CaY5Ru4 (space group No. 123); rMS-RPBEl; calculated band-gap energy: 0.00 eV
Mg2Cr2O7 (space group No. 12), (110) surface, 9.9-Å-thick slab; HSE06; calculated band-gap energy: 1.85 eV
NbW2Mo3 (space group No. 65), (010) surface, 4.7-Å-thick slab; HSE06; calculated band-gap energy: 0.00 eV
ordered ZnS0.25Se0.25Te0.5 (space group No. 115); r2SCAN; calculated band-gap energy: 1.45 eV
In3GaSe3S (space group Pmc21), sheet, 2 layers; HISS; calculated band-gap energy: 2.33 eV
RbGaP (space group C2/m), (010) surface, 7.9 Å film; HSE06; calculated band-gap energy: 1.17 eV
AsSe (space group Fm-3m); r2SCAN+rVV10; calculated band-gap energy: 0.00 eV [lab value: AsSe (amorphous): optical gap = 2.0 eV (approximate)]
MoNiB2 (space group P21/m), (010) surface, 9.1 Å film; HSE06; calculated band-gap energy: 0.00 eV
Cs2NiCl5 (space group I4mm); r2SCAN; calculated band-gap energy: 0.83 eV
BaMgAgGa (space group No. 160); HSE06; calculated band-gap energy: 0.00 eV
Nb3Ir5 (space group Amm2); HSE06; calculated band-gap energy: 0.00 eV
Y3Ni2Si2 (space group No. 71); HISS; calculated band-gap energy: 0.00 eV